Task: estimate the optB88-vdW result for RbAg2AuS2 (C2/m) (+1.6% biaxial strain in the (010) plane) (remark: doubtful: it relaxed to a cell whose proportions differ from the given one's by over 8%).
Answer: computed bandgap energy 1.69 eV

Task: estimate the rev-vdW-DF2 result for TaAgCl6 (R-3, #148) (at 1 GPa).
Answer: computed bandgap energy 1.83 eV

Q: What does HSE06 give for Ti2InAlC (P4/mmm)?
A: The computed bandgap energy is 0.00 eV.

Q: What does TASK give for Hg3MgS2Se2 (R3m, #160)?
A: The computed bandgap energy is 0.00 eV.

Q: What does HSE06 give for PbW5 (Cmmm, #65)?
A: The computed bandgap energy is 0.00 eV.

Q: What does LDA+U give for ErCsS2 (R-3m, #166) (+2.4% biaxial strain in the (0001) plane, other dimensions held)?
A: The computed bandgap energy is 1.30 eV.

Q: What does DSH give for AlAuS2 (R-3m, #166)?
A: The computed bandgap energy is 2.93 eV.

Q: What does BEEF-vdW give for TiZr2SSe5 (Cm, #8)?
A: The computed bandgap energy is 0.17 eV.